DFT results

Calculations on gaseous tBuNH2 (name: tert-butylamine) with ωB97M-V without VV10//ωB97X-D3(BJ) yield a dipole moment μ of 1.22 D and a mean static electronic polarisability of 9.33 Å³.